Formula & Space group & Theory & Formation enthalpy [eV/atom] \\
\hline
RbLiCrO4 (rubidium lithium chromium oxide) & P6_3 & AM05 & -2.1 \\